{"compound": "Cs₂K₂TeO₅", "space_group": "P4₂/mnm, tetragonal", "system": "ion: Ag, by: interstitial, directions: 1", "method": "a learned potential (on structures that it relaxed and DFT didn't)", "Em (Ag_i, lowest-barrier path, MLIP) [eV]": 1.10}